First-principles data

At the DFT (r2SCAN) level, NbPd$_{2}$Pt (I4/mmm) shows an interband imaginary permittivity ε″ at 0.5 eV of 18, an interband imaginary permittivity ε″ at 0.75 eV of 16, an interband imaginary permittivity ε″ at 1 eV of 20, an interband imaginary permittivity ε″ at 1.25 eV of 21, an interband imaginary permittivity ε″ at 1.5 eV of 25 and an interband imaginary permittivity ε″ at 2 eV of 29.
At the DFT (r2SCAN) level, Ta$_{6}$Mo$_{5}$Au (Immm) shows an interband imaginary permittivity ε″ at 0.5 eV of 114, an interband imaginary permittivity ε″ at 0.75 eV of 69, an interband imaginary permittivity ε″ at 1 eV of 47, an interband imaginary permittivity ε″ at 1.25 eV of 44, an interband imaginary permittivity ε″ at 1.5 eV of 40 and an interband imaginary permittivity ε″ at 2 eV of 30.